{"compound": "IrSi", "space_group": "Pnma", "system": "K on Ir's site, rich limits set by the pure elements or spontaneous vacancies, ignoring other compounds", "method": "RPBE on r2SCAN geometries", "remark": "not checked against measurements", "solution energy (Ir-rich, K from bulk K) [eV]": 5.47, "solution energy (Si-rich, K from bulk K) [eV]": 4.15}
{"compound": "SiH2I adsorbed on Si-terminated tetragonal WSi2(112) precovered with 14.5 F per nm²", "system": "1.24 nm² cell", "method": "rev-vdW-DF2", "remark": "this method missed its lab check on clean surfaces; the surface itself rearranges; the layer rearranges into a lower form than its reference; an adsorbed state may be short-lived; the layer has a lower arrangement that the search missed; may include a further rebuilding of the surface", "change in adsorption energy from the clean surface (positive if weaker) [eV]": 1.18}
{"compound": "orthorhombic ordered Mg0.5Zn0.5O", "space_group": "Pmc21, orthorhombic", "system": "Sb(Zn), ordered alloy", "method": "HSE06", "remark": "this charge state isn't settled", "distance from the Sb atom to its nearest neighbour, O (charge +3) [Å]": 1.91, "displacement of the Sb atom from the lattice site (charge +3) [Å]": 0.28, "distance from the Sb atom to its nearest neighbour, O (charge +1) [Å]": 2.08, "displacement of the Sb atom from the lattice site (charge +1) [Å]": 0.07}
{"compound": "amorphous InZnO_x (In/Zn = 1/1)", "system": "O atom (bonded to 3 In; 3.16 Å from the defect) at an O vacancy with one H 3.4 Å away (charge -1; as H on metal; the missing O was bonded to 3 In and 1 Zn; the metals nearest to the vacant site are Zn at 1.6 Å, In at 1.9 Å, In at 1.9 Å, In at 2.8 Å and In at 3.4 Å)", "method": "r2SCAN", "remark": "not checked against measurements; a learned potential made the glass; it may ionize in a larger cell; metals trap two of the electrons, and in HSE06 such forms are almost never as stable as charge +1; without the cell's charged background, about 0.2 eV higher per unit of positive charge; with the core hole its sign may differ", "initial-state O 1s binding-energy shift (relative to its element's mean in the defect-free film) [eV]": -0.34, "initial-state O 1s binding-energy shift (relative to the same atom without the defect) [eV]": -0.23}
{"compound": "tetragonal (P42/nmc) ZrO2 with Si on 3.12% of the cation sites and Sn on 3.12% of the cation sites", "system": "stress-free, one quasi-random Zr30SiSnO64 cell", "method": "PBEsol", "remark": "the same calculation in r2SCAN+rVV10 missed its lab check", "mean static permittivity (at fixed strain)": 46.6, "lowest principal static permittivity (at fixed strain)": 21.0, "middle principal static permittivity (at fixed strain)": 58.4, "highest principal static permittivity (at fixed strain)": 60.6}
{"compound": "amorphous InZnO_x (In/Zn = 1/3)", "system": "O atom (bonded to 4 Zn; 3.77 Å from the defect) at an O vacancy with one H 3.2 Å away (charge -1; as H on metal; the missing O was bonded to 4 Zn; the metals nearest to the vacant site are Zn at 1.5 Å, Zn at 1.6 Å, Zn at 2.0 Å, Zn at 2.7 Å and Zn at 3.2 Å)", "method": "r2SCAN", "remark": "such values missed their lab check; a learned potential made the glass; it may ionize in a larger cell; metals trap two of the electrons, and in HSE06 such forms are almost never as stable as charge +1", "quadrupole coupling C_Q of ¹⁷O [MHz]": 2.45, "field-gradient asymmetry η": 0.76}
{"compound": "Si (silicon)", "system": "Te(Si)–S(Si) center, spin magnetic moments of 0 and 1 μB in charge states +2 and +1, respectively", "method": "HSE06", "remark": "such values missed their lab check", "relaxation energy (charge +2, from the geometry of charge +1) [eV]": 0.03, "Huang Rhys factor (charge +2, from the geometry of charge +1)": 0.88, "effective phonon energy (charge +2, along the +2/+1 configuration coordinate) [meV]": 29, "relaxation energy (charge +1, from the geometry of charge +2) [eV]": 0.02, "Huang Rhys factor (charge +1, from the geometry of charge +2)": 0.83, "effective phonon energy (charge +1, along the +2/+1 configuration coordinate) [meV]": 28}
{"compound": "monoclinic hafnium dioxide", "system": "Li(i)–S(O) center, charge +1, on the O site with 3 Hf at 2.04 to 2.14 Å, atom: Li with 4 O at 1.82 to 2.14 Å, 3 Hf at 2.49 to 2.83 Å and 1 S at 2.68 Å, part of the defect", "method": "r2SCAN ΔSCF", "remark": "such values missed their lab check, which had only other elements", "core-level Li 1s binding-energy shift (relative to Li on Hf's site at charge -3) [eV]": 1.28, "initial-state part of the Li 1s shift (relative to Li on Hf's site at charge -3) [eV]": 2.03, "final-state (screening) part of the Li 1s shift (relative to Li on Hf's site at charge -3) [eV]": -0.75}
{"compound": "beta-gallia", "space_group": "C2/m, monoclinic", "system": "Ga(i)–Mg(Ga) center, charge +1, spin 1/2, on the Ga site with 6 O at a mean 2.00 Å, about C1 symmetry, nucleus: O with 4 Ga at 1.91 to 2.19 Å, 2.92 Å from the atom with the most spin", "method": "r2SCAN on HSE06 geometries", "remark": "this charge is never the stable one; in a test radical the isotropic part was over 25% off the all-electron value", "isotropic ¹⁷O hyperfine coupling a [MHz]": -79.0, "axial ¹⁷O hyperfine coupling b (A∥ = a + 2b) [MHz]": -9.39}
{"compound": "monoclinic zirconium oxide", "space_group": "P21/c, monoclinic", "system": "Ti(Zr)–Hf(Zr) center, charge -1, spin 1/2, about C1 symmetry, nucleus: O with 2 Zr at 2.04 to 2.06 Å and 1 Ti at 2.06 Å, 2.06 Å from the atom with the most spin", "method": "DD-PBE0 on HSE06 geometries", "isotropic ¹⁷O hyperfine coupling a [MHz]": 2.68, "axial ¹⁷O hyperfine coupling b (A∥ = a + 2b) [MHz]": -1.09, "quadrupole coupling eQVzz/h of ¹⁷O [MHz]": -0.54, "net spin on the atom (in its Voronoi cell) [electrons]": 0.000}
{"compound": "amorphous InGaZnO_x (In/Ga/Zn molar ratio 2/3/1)", "system": "O atom (bonded to 2 In and 1 Ga; 3.67 Å from the defect) at an O vacancy (charge 0; the missing O was bonded to 2 Ga and 1 Zn; nearest metals Ga at 1.6 Å, Ga at 1.7 Å, Zn at 2.7 Å, Ga at 3.4 Å and Zn at 3.5 Å)", "method": "HSE06 on r2SCAN geometries", "remark": "such values missed their lab check; a learned potential made the glass", "quadrupole coupling C_Q of ¹⁷O [MHz]": 5.33}
{"compound": "single zinc atom on the (100) face of molybdenum", "method": "RPBE", "remark": "the same calculation in r2SCAN+rVV10 missed its lab check on metal adatoms", "adsorption energy from the free atom (negative if bound) [eV]": -1.515}
{"compound": "α-cristobalite SiO2(101) with 4.9 NH2 per nm²", "system": "etch step (*O)3Si(NH2) + H2O(g) → (*O)3Si(OH) + NH3(g) (H2O replacing NH2), 1.63 nm² cell", "method": "RPBE//r2SCAN+rVV10", "remark": "not checked against measurements; a better way to the gas may need less; the surface is metastable, as it has a lower form", "desorption energy of the gaseous product [eV]": -0.03}
{"compound": "amorphous GaZnO_x (Ga/Zn = 1/5)", "system": "O atom (bonded to 3 Zn at 1.89 to 1.92 Å), defect-free quenched configuration #6", "method": "LAK on r2SCAN geometries", "remark": "such values missed their lab check; a learned potential made the glass", "quadrupole coupling C_Q of ¹⁷O [MHz]": 4.91}
{"compound": "the reaction RhH(CO)4* → Rh(CO)4* + H* on Rh(111)", "method": "optB88-vdW//rev-vdW-DF2", "remark": "this method puts whole depositions too far uphill; a bond is so stretched that an adsorbate may be little more than its pieces; a ligand is bound by another atom than usual", "reaction energy (each species adsorbed separately) [eV]": -0.85}
{"compound": "H-passivated Ge(100)-2×1 surface made up of H–Ge–Ge–H dimers", "system": "band of the bend of GeH bonded to three Ge (6 modes per cell) at the reacting site before the step Ge-H* + MoO2Cl2 → Ge-MoO2Cl* + HCl, in-plane cell area of 1.3 nm²", "method": "rev-vdW-DF2", "remark": "not checked against measurements", "infrared intensity (per cell, field normal to the surface) [km/mol]": 0.8}
{"compound": "post-reactive complex in the gas-phase reaction of Ni(CH2CHCH2)2 with CH3SH to give Ni(CH2CHCH2)(CH3S) and CH3CHCH2", "system": "S = 0", "method": "ωB97X-D3(BJ)", "H-C distance (bond that the reaction forms) [Å]": 1.10, "H-C Mayer bond order (bond that the reaction forms)": 0.96}
{"compound": "4H-silicon carbide", "system": "Co(Si), 4H polytype, charge +1, on the Si site with 4 C at 1.89 to 1.90 Å, atom: C with 1 Co at 1.88 Å and 3 Si at 1.91 Å, 1.9 Å from the defect", "method": "PBEsol ΔSCF on r2SCAN geometries", "remark": "such values missed their lab check", "core-level C 1s binding-energy shift (relative to the same site in the perfect crystal) [eV]": 0.76, "core-level C 1s binding-energy shift (relative to the mean over C's sites in the perfect crystal) [eV]": 0.78}
{"compound": "added lanthanum atom in amorphous SiOₓ at x = 1.75", "system": "q = +3 e, Fermi level in mid-gap, arithmetic mean over the global-minimum sites of the cells", "method": "DD-PBE0 on r2SCAN geometries", "remark": "not checked against measurements; the glass is a bond-switching model", "solution energy (against a free La atom) [eV]": -2.33}
{"compound": "*Co(CO)3(NO) → *Co(CO)3 + *NO on CoAl(110) (Al/Co-terminated, Co precoverage 17.6 nm⁻²)", "system": "in-plane cell area 0.91 nm²", "method": "harmonic transition-state theory on optB88-vdW//rev-vdW-DF2", "remark": "the same calculation in rev-vdW-DF2 missed its lab check on clean surfaces' barriers; it may split as it lands; no saddle was found on the path; may be too fast, as any rise to the separated fragments isn't counted", "log10 of the forward rate constant in s⁻¹ (200 °C)": 6.4, "log10 of the forward rate constant in s⁻¹ (300 °C)": 7.9, "log10 of the forward rate constant in s⁻¹ (400 °C)": 8.9}
{"compound": "layered hexagonal AlN alloyed with Ga and Lu (12.5% and 12.5% of the cation sublattice, respectively), flat layers imposed", "system": "no applied stress, one SQS realization with cell contents Al36Ga6Lu6N48", "method": "r2SCAN", "remark": "the same calculation in HSE06 missed its lab check", "calculated band gap (counting any defect levels) [eV]": 2.96}
{"compound": "fifth transition state in the aqueous cleavage of the Si-N bond of Si(OSiH3)2(NH2)-NHSiH3 (a cluster model of silicon oxynitride) by F⁻ with NH4⁺", "system": "3 further explicit waters, etchant at 1 mol/L, its parts already together, associative path; at this point: H transfer", "method": "B3LYP-D4/C-PCM", "Si-N distance (bond to the leaving group) [Å]": 1.883, "magnitude of the imaginary frequency [cm-1]": 1082}
{"compound": "pristine Cu(100)", "system": "band of the antisymmetric C-H stretch of CH3 bonded to N (2 modes per cell) at the reacting site after the step SiMe3(NMe2) → SiMe3* + NMe2*, in-plane cell area of 1.0 nm²", "method": "PBEsol", "remark": "not checked against measurements; the product may have lower forms", "infrared intensity (per cell, field normal to the surface) [km/mol]": 1.4}
{"compound": "the reaction cyclo[C(CH2CH3)(SiCl2)CHCHCHCH]* → (EtCp)* + SiCl2* on Ni/Si-terminated NiSi(010) (axes b < a < c)", "method": "rev-vdW-DF2", "C-Si distance in the transition state (breaking bond) [Å]": 2.56, "magnitude of the transition state's imaginary frequency (rigid slab) [cm-1]": 218, "net Bader charge on the adsorbate in the transition state [e]": -1.48, "zero-point correction to the forward barrier [eV]": -0.06}
{"compound": "gas-phase ligand exchange via proton transfer TaBr5 + CH3CH(CH3)OH → Ta(CH3CH(CH3)O)Br4 + HBr", "method": "ωB97M-V//ωB97X-D3(BJ)", "remark": "this method missed its lab check on transition metals' reaction enthalpies", "reaction enthalpy at 298 K [kJ/mol]": -54.4, "Gibbs energy of reaction at 100 °C and 1 bar [kJ/mol]": -48.8, "Gibbs energy of reaction at 200 °C and 1 bar [kJ/mol]": -46.6, "Gibbs energy of reaction at 300 °C and 1 bar [kJ/mol]": -44.4, "Gibbs energy of reaction at 400 °C and 1 bar [kJ/mol]": -42.1}
{"compound": "GaAl3P4", "space_group": "P-43m", "system": "F on P's site, an ordered alloy", "method": "r2SCAN with HSE06 band edges", "transition level above valence band (+2/0) [eV]": 1.08, "transition level below conduction band (+2/0) [eV]": 1.23}
{"compound": "bare NiAl(110)", "system": "ordered monolayer of the amine C18H39N (R-NH2 → RNH2*, R = octadecyl)", "method": "optB88-vdW on rev-vdW-DF2 geometries", "remark": "this kind of calculation missed its lab check", "packing density with the lowest energy per molecule (out of 3.46 and 4.33) [molecules/nm²]": 4.33}
{"compound": "interstitially incorporated C close to where the SiO2 film meets the 4H-SiC(1-100) substrate", "system": "1.0 Å into the amorphous SiO2 from interface 2, bonded to 1 C + 1 O at charge +2, bonded to 1 C + 1 O + 1 Si at charge -2", "method": "HISS", "remark": "one site in one model; includes a wider rearrangement of the stack; the defect moves or rebonds away from this site; not converged with the cell's size; the same calculation in HSE06 missed its lab check", "transition level above valence band of 4H-SiC (+2/0) [eV]": 0.48}
{"compound": "ordered Hf0.5Zr0.5O2", "space_group": "Pc, monoclinic", "system": "La(Zr)–Al(Hf) center, polar orthorhombic phase, Hf and Zr in alternate (001) planes, charge -1, spin 1/2, about C1 symmetry, nucleus: O with 2 Zr at 2.05 to 2.16 Å and 1 Hf at 2.12 Å, 4.57 Å from the atom with the most spin", "method": "PBEsol on HSE06 geometries", "remark": "this charge is never the stable one", "isotropic ¹⁷O hyperfine coupling a [MHz]": -1.49, "axial ¹⁷O hyperfine coupling b (A∥ = a + 2b) [MHz]": -3.96, "quadrupole coupling eQVzz/h of ¹⁷O [MHz]": 1.32, "net spin on the atom (in its Voronoi cell) [electrons]": 0.024}
{"compound": "Nb_5/TiC(100) (clean surface)", "system": "most stable structure located, not reacted with the substrate", "method": "PBEsol", "remark": "the same calculation in r2SCAN+rVV10 missed its lab check; the program warned about an electronic state", "binding energy per atom against free atoms (positive if bound) [eV]": 6.49}
{"compound": "cubic WN (tungsten mononitride)", "space_group": "Pm-3m, cubic", "system": "Bi(i)", "method": "RPBE on r2SCAN geometries", "remark": "not checked against measurements; it pushes an atom of W off its site", "solution energy (against bulk Bi) [eV]": 7.00}
{"compound": "amorphous SiO2 film with TiN(001) top and bottom electrodes and 1.7 × 10¹⁴ cm⁻² of extra oxygen", "system": "added N atom (bonded to 2 Si at 1.64 to 1.67 Å and 1 Ti at 1.98 Å; 1.9 Å into the amorphous SiO2 from the electrode's outer plane) at N on O's site (1.9 Å into the amorphous SiO2 from the electrode's outer plane) in a stack", "method": "r2SCAN ΔSCF", "remark": "atoms' shifts narrowly missed their lab check; one small model of the interface", "core-level N 1s binding energy (from the Fermi level, calibrated to one measured line) [eV]": 396.22, "core-level N 1s binding-energy shift (relative to the mean line inside the electrode without the defect) [eV]": -1.01}